[r²SCAN] MgZrO3 (magnesium zirconate) in R-3, (0001) facet: valence band maximum below the vacuum level = 6.1 eV
[r²SCAN] Sr5Nb4O15(0001) slab in P-3m1: valence band maximum below the vacuum level = 5.4 eV